Calculated properties

zinc-blende CdS in F-43m by vdW-DF-cx -> calculated widest gap near the Fermi level 0.990 eV, calculated gap between filled and empty levels 0.990 eV [measured: band gap 2.4 eV (sphalerite)]
Al₃GaP₄ in P-43m, neutral Al-site vacancy, 32-atom supercell, referenced to the pure elements by PW91 (remark: doubtful: it includes the strain energy of another functional's geometry) -> defect formation energy 5.04 eV
Nb₂AsP in Imm2, (010) surface, 6.8 Å thick film by optB88-vdW -> calculated band gap 0.00 eV
Ti₃NbAl₂C₂ in P3m1, (11-20) surface, 4.6 Å thick film by SevenNet-l3i5 (machine-learned potential) -> surface energy 2.31 J/m²